{"formula": "ordered Mg0.125Zn0.875Se", "sg": "F-43m", "case": "tin-on-zinc substitution, atomically ordered alloy, substitution at the 4b Wyckoff site, 4 neighbouring Se atoms, average site–Se distance 2.47 Å", "xc": "DD-RSH-CAM", "nearest-neighbour Sn–Se distance, charge state +2 [Å]": 2.55, "displacement of Sn from the lattice site in charge state +2 [Å]": 0.01, "nearest-neighbour Sn–Se distance, charge state +1 [Å]": 2.67, "displacement of Sn from the lattice site in charge state +1 [Å]": 0.03, "nearest-neighbour Sn–Se distance, charge state 0 [Å]": 2.76, "displacement of Sn from the lattice site in charge state 0 [Å]": 0.40}
{"formula": "ordered Mg0.5Zn0.5Se", "sg": "P-4m2", "case": "tin-on-zinc substitution, ordered alloy", "xc": "r2SCAN+rVV10", "nearest-neighbour Sn–Se distance, charge state +2 [Å]": 2.54, "displacement of Sn from the lattice site in charge state +2 [Å]": 0.01}